| Formula | Space group | Case | Theory | Energy of substitution [eV] |
|---|---|---|---|---|
| Ni3Si | Pm-3m | Ti substituting for Ni, 1 in 24 | PBEsol | 0.16 |
| rock-salt ScSe | Fm-3m | Zn substituting for Sc, 1 in 16 | MACE-MPA-0 (machine-learned potential) | 2.29 |